one Ru atom on free-standing monolayer 1H-MoS2 with one S vacancy in the upper face by HSE06+rVV10 on r2SCAN+rVV10 geometries (remark: not checked against measurements; assumes that the spin changes freely) -> through-sheet diffusion barrier from above, starting at the landing site 4.29 eV, activation energy for passing through the sheet from below, starting from the landing site 2.17 eV
gaseous GaMe3, name: trimethylgallium (TMGa) by ωB97X-D3(BJ) -> vibrational zero-point energy 2.907 eV
Mo + Sn system (two neutral atoms in free space), zero of energy at infinitely separated atoms, lowest electronic state obtained by scalar-relativistic MP2 (remark: not checked against measurements; less sure, as one determinant describes the pair poorly) -> interatomic potential energy U(r) at r = 1.5 Å 31.17 eV
gas-phase reaction AlCl2(iPr-amd) → AlCl2 + iPr-amd, iPr-amd: N,N'-diisopropylacetamidinato by ωB97M-V//PBE0-D3(BJ) (remark: not checked against measurements) -> BDE at 298 K 535.0 kJ/mol, ΔrG (298 K, 1 bar) 475 kJ/mol, ΔrG (500 K, 1 bar) 431 kJ/mol, ΔrG (700 K, 1 bar) 388 kJ/mol
O-vacancy defect near the interface of an amorphous HfO₂ film on amorphous Al₂O₃, 0.9 Å into the amorphous HfO2 from interface 1, total charge 0, reaction: among the atoms of the O vacancy + H2, a step that breaks Hf-H, Hf-H and Al-H and forms Hf-H, Hf-H and Al-H by HISS (remark: one path at one site in one model; not checked against measurements) -> energy of the initial state with respect to the neutral site plus free H₂ -0.94 eV, EFS − E(site⁰) − E(H₂, gas) -0.94 eV
C₂H₂(ads) → CHC(ads) + H(ads) on the Mo(110) surface by RPBE//rev-vdW-DF2 (remark: not checked against measurements) -> reaction energy with each species adsorbed separately 0.01 eV
Si(110) surface with its remaining dangling bonds terminated by H, reaction Si2H6(g) → SiH3* + SiH3* (dissociative adsorption) at two bonded surface atoms (bare Si and bare Si), cell cross-section 1.25 nm² parallel to the surface by r2SCAN+rVV10 -> final-state Si–Si bond length for the shorter of the two newly formed bonds 2.36 angstrom, length of the longer of the two new Si–Si bonds in the product 2.36 angstrom
antipolar orthorhombic (Pbca) ZrO2 with Si on 12.5% of the cation sites, with the dopants filling adjacent cation planes in turn, normal to the polar phase's a axis, relaxed lattice, Zr₂₈Si₄O₆₄ simulation cell by HSE06 on r2SCAN+rVV10 geometries (remark: not checked against measurements) -> E − E_Pca2_1 54.2 meV per formula unit
clean Co(0001), surface Co atom (bonded to H and 9 Co; level with the adsorbate-free surface's top heavy atom; one of 3 alike) beside reacted HBr (split into Br (on Co) and H (on Co)), surface coverage 1.19 nm⁻² by r2SCAN+rVV10 (remark: other products may be lower) -> length of the Co–H bond 1.72 angstrom, smallest bonded Co–Co distance 2.40 angstrom, length of the longest cobalt–cobalt bond 2.50 angstrom
clean InP(110) surface, reaction Ga(C2H5)3(g) → Ga(C2H5)2* + C2H5* (dissociative adsorption; Ga(C2H5)2 goes to the P atom and C2H5 to the In atom) at two top atoms that surface each other across a trough (bare In and bare P), cell cross-section 1.47 nm² parallel to the surface by transition-state theory on ωB97M-V//r2SCAN+rVV10 (remark: r2SCAN+rVV10 missed its lab check on barriers) -> common logarithm of the rate constant in s⁻¹ for the adsorbed reactant to cross the barrier at 400 °C 11.4, common logarithm of the rate constant in s⁻¹ for the adsorbed reactant to cross the barrier at 550 °C 11.7, common logarithm of the rate constant in s⁻¹ for the adsorbed reactant to cross the barrier at 700 °C 11.9
Cl₂ on beta-Si₃N₄ (0001) having 6.0 NH₂/nm² plus 6.0 NH/nm², molecularly adsorbed at 0.67 per nm² by RPBE-D3//r2SCAN+rVV10 (remark: not checked against measurements) -> adsorbate binding energy Eb (more negative = stronger binding) -0.72 eV
amorphous InGaZnO4 of low density (5.24 g/cm³), O atom (bonded to 2 Ga and 1 Zn at 1.87 to 1.96 Å), defect-free, quenched sample 2 by r2SCAN (remark: such values missed their lab check; a learned potential made the glass) -> NQCC C_Q for ¹⁷O 4.56 MHz, asymmetry parameter η of the electric field gradient tensor 0.57
zinc-blende Ge₀.₅Si₀.₅ (F-43m, no. 216), Ga incorporated on the Si sublattice, ordered model, q = -1 by r2SCAN -> Ga off-site displacement Δr 0.00 angstrom
interstitial C in the subsurface of Si-terminated TaSi₂(10-12), 1.0 C atoms/nm², lowest-energy site within 2.15 Å below the surface by r2SCAN+rVV10 on rescaled rev-vdW-DF2 geometries (remark: the same calculation in rev-vdW-DF2 missed its lab check on pure metals) -> absorption energy (μ_C = E(CH₄) − 2 E(H₂), gas-phase references, exothermic negative) 2.54 eV, relative energy (on-surface carbon taken as zero) 0.46 eV
cobalt disilicide (Fm-3m, no. 225), unsupported (111) film with a thickness of 1.84 nm, made, slab of 18 atomic layers cleaved to leave Si 0.77 Å above the underlying Co plane on each face, upper face carrying an ordered array of 8.2 O adatoms per nm² by r2SCAN -> Fermi-level DOS normalized per conductor atom 0.416 states/(eV atom)
a 4-layer stack of MoS2 in AbA BaB AbA BaB stacking, sites lettered from the bottom, anions in capitals by optB86b-vdW (remark: not checked against measurements) -> absolute VBM position (referenced to the vacuum above) -5.544 eV, energy of the conduction band bottom with the top-side vacuum level set to zero -4.530 eV
clean W(110), bis(ethylbenzene)molybdenum adsorbed on a full inhibitor layer of (dimethylamino)trimethylsilane (bound by SiMe3(NMe2) → SiC5H14N* + ½ H2; 2.0 per nm²), cell footprint 1.48 nm² by optB88-vdW//r2SCAN+rVV10 (remark: not checked against measurements; a structure isn't fully relaxed) -> adsorption energy for molecular (undissociated) adsorption, negative if favourable -1.00 eV
Hf(NEt2)4 adsorbed on hydroxylated monoclinic ZrO2(-111), with 4.5 bridging OH per nm², coverage 0.56 per nm², reacted: HfC16H41N4 (with H from the surface, on O) by ωB97M-V//r2SCAN+rVV10 (remark: not checked against measurements; other products may be lower) -> reactive adsorption energy from the gas (negative if exothermic) -2.19 eV
Ga₂O₃ in the amorphous phase, O atom (bonded to 3 Ga; 2.94 Å from the defect) at an O vacancy holding one H (charge -1; as H on metal; the missing O was bonded to 3 Ga; nearest metals Ga at 1.3 Å, Ga at 1.8 Å, Ga at 2.5 Å, Ga at 3.0 Å and Ga at 3.1 Å) by r2SCAN (remark: not checked against measurements; a learned potential made the glass; metals trap two of the electrons, and in HSE06 such forms are almost never as stable as charge +1; without the cell's charged background, about 0.2 eV higher per unit of positive charge; with the core hole its sign may differ) -> initial-state ΔBE(O 1s) vs. the O mean in the defect-free film 0.21 eV, initial-state O 1s core-level shift (CLS) from the same atom's binding energy in the pristine structure -0.21 eV
amorphous In-Ga-Zn oxide (In:Ga:Zn = 1:2:1), In atom (bonded to 5 O; 3.03 Å from the defect) at interstitial H (charge -1; as H on metal; nearest metals Zn at 1.7 Å, Ga at 1.9 Å, Zn at 2.6 Å, Ga at 2.9 Å and In at 3.0 Å) by r2SCAN (remark: not checked against measurements; a learned potential made the glass; usually not the lowest form at this charge; includes a lasting rearrangement of the glass; without the cell's charged background, about 0.2 eV higher per unit of positive charge; with the core hole its sign may differ) -> initial-state ΔBE(In 1s) vs. the In mean in the defect-free film 0.03 eV, initial-state In 1s core-level shift (CLS) from the same atom's binding energy in the pristine structure 0.09 eV
H interstitial at the coincidence-site-lattice interface between tetragonal MoSi₂(110) and N-terminated TiN(111), preferred interstitial site, one solute in every 0.71 nm², 4:9 surface cells coincident, 0.1° twist, TiN lattice strained by 0.9% and 0.6% by r2SCAN (remark: not checked against measurements; an idealized interface, with no sites tried inside the TiN) -> segregation energy referenced to an interstitial site in bulk MoSi₂ (negative values favor segregation) -1.39 eV
wurtzite AlN with B on 8.33% of the cation sites, stress-free, one quasi-random Al44B4N48 cell, uniform polarization reversal through the layered hexagonal structure by PBEsol -> spontaneous polarisation along c, taken as half the switched charge 137.7 μC cm⁻²
rutile niobium dioxide, cell and coordinates from the r²SCAN meta-GGA by r2SCAN + spin-orbit coupling + Boltzmann transport with a constant relaxation time (remark: the same calculation in r2SCAN missed its lab check on Hall coefficients for a constant mean free path; the lattice has imaginary phonons at 295 K in one or more functionals; so anisotropic that a polycrystal's value can lie far from the mean) -> normal Hall coefficient at 295 K (low field along a, negative for n-type conduction) -1.61 ×10⁻¹⁰ m³/C, ordinary Hall coefficient R0 in the low-field limit (T = 295 K, H ∥ c, negative for electrons) -2.16 ×10⁻¹⁰ m³/C, ordinary Hall coefficient R0 in the weak-field limit at 295 K, averaged over directions (negative for electron-like carriers) -1.79 ×10⁻¹⁰ m³/C
the reaction Al(N(CH3)2)2(Me-amd)* → Al(N(CH3)2)(Me-amd)* + N(CH3)2* on Al-terminated RuAl(100), Me-amd: N,N'-dimethylacetamidinate by rev-vdW-DF2 (remark: this method puts whole depositions too far uphill) -> reaction energy with each species adsorbed separately 0.46 eV
(Zn, Si)-codoped w-Al₀.₆₇Sc₀.₃₃N with Zn on 2.08% and Si on 2.08% of cation sites, zero stress, one Al₃₀Sc₁₆SiZnN₄₈ special quasirandom structure (SQS), single-domain by r2SCAN (remark: not checked against measurements) -> elastic constant C11 309 GPa, elastic constant C12 146 GPa, elastic constant C13 130 GPa, elastic constant C33 214 GPa, elastic constant C44 100 GPa
w-aluminum nitride, N–B complex (Nᵢ–B_Al), most stable geometry for each charge state by HSE06 (remark: the spin is unsure; not checked against measurements) -> E_f(strained) − E_f(unstrained) for q = +1 at EF = E_VBM, hydrostatic ΔV/V0 = -1.5% 23 meV, E_f(strained) − E_f(unstrained) for q = +1 at EF = E_VBM, hydrostatic ΔV/V0 = +1.5% -23 meV, formation energy at -2% (001) biaxial strain relative to the unstrained crystal, charge state +1, Fermi level at the valence band maximum -11 meV, formation energy at +2% (001) biaxial strain relative to the unstrained crystal, charge state +1, Fermi level at the valence band maximum 18 meV, change in defect formation energy at -1% strain under uniaxial stress along [100] for charge state +1, most favorable orientation, Fermi level at the VBM -97 meV, change in defect formation energy at +1% strain under uniaxial stress along [100] for charge state +1, most favorable orientation, Fermi level at the VBM -39 meV
L10 PdZn (P4/mmm, no. 123) by r2SCAN + spin-orbit coupling (remark: not checked against measurements) -> (ρ₀λ)_a, constant mean free path 14.7 ×10⁻¹⁶ Ω m², resistivity–mean free path product for transport along c, constant-λ approximation 7.29 ×10⁻¹⁶ Ω m², ρλ averaged over directions at constant λ 11.0 ×10⁻¹⁶ Ω m²
Mo(110)/a-Al₂O₃/Mo(110) stack with 6.2 extra O atoms per nm², Si on Al's site (2.9 Å into the amorphous Al2O3 from the electrode's outer plane; nearest its centre are Si at 0.0 Å, O at 1.6 Å and O at 1.6 Å) in a stack by PBEsol on r2SCAN geometries (remark: atoms' shifts narrowly missed their lab check; one small model of the interface; the stack has a lower, rebuilt form; includes a wider rearrangement of the stack) -> defect-induced Mo 3d BE shift in the initial-state approximation (one atom, 3.4 Å from the defect center) 0.08 eV, defect-induced O 1s BE shift in the initial-state approximation (one atom, 3.6 Å from the defect center) 0.32 eV, defect-induced O 1s BE shift in the initial-state approximation (one atom, 3.7 Å from the defect center) 0.27 eV
aluminum at the coincidence-lattice interface of iridium (111) with the nitrogen-terminated (111) face of TiN, 1.02 nm² of interface per solute atom, surface cell ratio 16:13, relative rotation 13.9°, residual TiN strain 0.8% / 0.8% by r2SCAN (remark: not checked against measurements; an idealized interface, with no sites tried inside the TiN) -> solute segregation energy to the free TiN fracture surface relative to a substitutional site in bulk Ir (negative if bound) -0.18 eV
an isolated pair of neutral Sc and Rh atoms, lowest electronic state found, head-on collision, by centre-of-mass energy by scalar-relativistic Hartree-Fock (remark: not checked against measurements) -> r_min(E = 3000 eV) 0.4029 angstrom
amorphous GaZnO_x (Ga/Zn = 5/1), O atom (bonded to 2 Ga and 1 Zn; 3.52 Å from the defect) at an O vacancy (charge +2; the missing O was bonded to 2 Ga and 1 Zn; nearest metals Ga at 2.0 Å, Zn at 2.4 Å, Ga at 2.9 Å, Ga at 3.0 Å and Ga at 3.1 Å) by r2SCAN (remark: not checked against measurements; a learned potential made the glass; includes a lasting rearrangement of the glass; without the cell's charged background, about 0.2 eV higher per unit of positive charge; with the core hole its sign may differ) -> initial-state ΔBE(O 1s) vs. the O mean in the defect-free film -0.34 eV, initial-state O 1s core-level shift (CLS) from the same atom's binding energy in the pristine structure -0.04 eV
CH₂CCC(ads) on CoSi(100) with Co/Si termination by optB88-vdW//rev-vdW-DF2 (remark: the same calculation in rev-vdW-DF2 missed its lab check) -> formation energy (reference species: CH₄(g), H₂(g)) 5.77 eV